crystal; space group; case; measured; method; remark; result
Gd3TiO; P-4m2, no. 115; -; -; DFT-r2SCAN; doubtful; bulk modulus 71 GPa
rhombohedral aluminum carbide; -; -; formation enthalpy -208.8 kJ/mol (298.15 K); SevenNet-0 (machine-learned potential); -; formation energy -0.15 eV/atom
YRuPO; P4/nmm; +0.5% biaxial strain in the (001) plane; -; DFT-PBEsol; -; "density of states within about 0.2 eV of the Fermi level 0.319 states/eV per atom; energy relative to the unstrained cell 0.626 meV/atom; mean in-plane stress, positive in tension 1.295 GPa"
NbW7; P4/mmm, no. 123; at 4 GPa; -; DFT-PBEsol; -; density of states within about 0.2 eV of the Fermi level 0.373 states/eV per atom